According to GGA-PBEsol, MoTa₂W₃ [Cmm2] has a formation energy from the elements of 0.0 eV atom⁻¹.

At the r²SCAN level, MgZn2SSe2 [Cmc21] shows a ρ of 4.194 g/cm3, a ⟨dNN⟩ of 2.399 Å, a unit-cell parameter a of 11.98 Å, a b of 6.946 Å, a lattice parameter c of 6.567 Å and an average distance from the Zn site to its 4 nearest neighbors of 2.428 Å.

According to r2SCAN+SOC, Ti₂VCu [P4₂/mmc] (fixed Ti₂VAu cell) has a DOS within ~0.2 eV of EF of 0.941 states/eV per atom.

At the r²SCAN level, MgZn₂O₃ [P3m1] (+3% (0001) biaxial strain) shows a unit-cell parameter a of 3.324 Å, a lattice parameter c of 7.697 Å, a ρ of 4.578 g/cm3, a ⟨dNN⟩ of 1.985 Å, a smallest first-neighbour distance of zinc of 1.986 Å and a first-shell Zn bond distance (max.) of 2.011 Å.